Computed values

Q: What does PBEsol on rescaled r2SCAN geometries give for a pair of boron and carbon interstitials in molybdenum (Mo) in No. 229 (108-site supercell, 3.67 Å apart, sharing 1 host neighbour, B beside 6 Mo, C beside 6 Mo) (remark: not checked against measurements; the interaction reaches far, so further shells and periodic images may matter)?
A: The binding energy (positive for attraction) is 0.330 eV.

Task: estimate the r2SCAN result for the Ti_Ru–P_Ru defect pair in elemental ruthenium (Ru) in No. 194 (96-site supercell, 2.78 Å apart, on lattice sites 2.65 Å apart, sharing 2 host neighbours) (remark: this method missed its lab check on indium's pairs in Cu and Ag; the interaction reaches far, so further shells and periodic images may matter).
Answer: binding energy (positive for attraction) 0.224 eV